Computed values

Within r²SCAN, rhombohedral Co₈Li₇C₃₂O₃₂I in R3m is found to have an E_f of -0.80 eV atom⁻¹.
orthorhombic Cu₄Rh₁₁Nb₃ in Cmmm was studied in r²SCAN, where its B0 equals 238 GPa.
The H interstitial in tetragonal Mo₃As₅Te₂ in I4/mmm was studied in a hydrogen-like model (on r²SCAN+rVV10's band mass) (remark: a hydrogen-like estimate), where its donor transition level below the conduction band minimum equals 0.01 eV and its ionization energy of the deepest defect level, measured from the nearer band edge equals 0.01 eV.
cubic PtCa₂ in Fm3̄m was studied in r²SCAN, where its magnetic moment equals 0.00 Bohr magnetons per atom.
Mg2InN in P63/mmc was studied in r²SCAN, where its modulus of rigidity equals 23 GPa and its elastic modulus equals 61 GPa.
Within r²SCAN, orthorhombic W₂MgN₄ in Pnnm is found to have a magnetic moment of 0.00 Bohr magnetons per atom.
Within HSE, orthorhombic WCs₃AsSe₃ in Pnma is found to have a calculated VBM–CBM gap of 2.15 eV.
Within the study of adsorption in the RPA (on RPBE's orbitals and r²SCAN's structures), the (011̄2) facet of rhombohedral YLuCl₆ in R3̄ (sites: 1) is found to have an adsorption energy of CO in the random phase approximation of -0.52 eV.
Within r²SCAN, orthorhombic NiYB₄ in Pbam is found to have a D_calc of 5.50 g/cm^3, a formation energy with respect to competing phases of 63 meV per atom, a cohesive energy per atom of 6.16 eV atom⁻¹ and a DOS at the Fermi level of 0.29 per eV per atom.
triclinic Ti₇Ga₈PbO₂₈ in P1 was studied in HSE, where its calculated VBM–CBM gap equals 4.12 eV.
monoclinic Zn₂CdBeP₈ in C2 was studied in G0W0 from r²SCAN, where its calculated G0W0 band gap equals 1.97 eV.
Within r²SCAN, triclinic TiSc₂O₅ in P1 is found to have a volume per atom of 12.5 Å³/atom.
Within r²SCAN, orthorhombic UHgO₄ in Cmmm is found to have a magnetic moment of 0.00 Bohr magnetons per atom.
Within r²SCAN, tetragonal Fe₉LaSi₄ in I4/mcm is found to have an elongation of the Wulff shape of 1, a Wulff shape flatness of 1.04, a Wulff-averaged surface energy of 1.94 J/m², a formation energy at a particle size of 5 nm of -0.087 eV atom⁻¹ and a Wulff crystal sphericity of 0.99.
trigonal Zr₈Si₂C₇ in P3̄m1 was studied in r²SCAN, where its magnetic moment equals 0.00 Bohr magnetons per atom.
Within r²SCAN+rVV10, Ba7Cu2Bi in P4bm (remark: the magnetic order is undecided) is found to have a maximum atomic magnetic moment μ_max of 0.14 μ_B, a saturation magnetic polarisation Js of 0.03 T and an unsigned degree of spin polarisation at EF of 8 %.
LiSc12(NH)(NH2)5F30 in P1 was studied in r²SCAN, where its B0 equals 27 GPa.
In experiments on Y6WO12 (R-3), the formation enthalpy is -6694 kJ/mol. Y6WO12 in R-3 was studied in r²SCAN+rVV10, where its E_f equals -3.68 eV atom⁻¹.
orthorhombic InRbTeSe in Fmmm was studied in r²SCAN+rVV10, where its magnetic moment equals 0.00 Bohr magnetons per atom.
Within r²SCAN, MnFe2Sn3 in Cmmm is found to have a volume per atom of 18.7 Å³/atom.
Within r²SCAN, HfSn3F12 in P-1 is found to have a self-trapping energy for holes of 1.70 eV and a depth of the hole polaron level of 3.45 eV.
Experimentally, CaO (cubic, Fm-3m) has a cohesive energy of 5.5 eV per atom (atomization enthalpy at 298 K, thermochemical cycle). Experimentally, CaO (lime, cubic, Fm-3m) has a density of 3.32 g/cm³. Within r²SCAN, cubic calcia (CaO) in Fm3̄m is found to have a D_calc of 3.24 g/cm^3, a formation energy with respect to competing phases of 96 meV per atom and a cohesive energy per atom of 5.58 eV atom⁻¹.
monoclinic AlW₈Hf in C2/m was studied in r²SCAN, where its B0 equals 265 GPa.
Within r²SCAN+U, monoclinic AuCu₇GdLa₂₃O₄₈ in Cm (remark: the magnetic order is undecided) is found to have a maximum atomic magnetic moment μ_max of 6.89 μ_B, a saturation magnetic polarisation Js of 0.07 T and an energy by which FM order is favored over the best competing order of 0.0 meV per magnetic atom.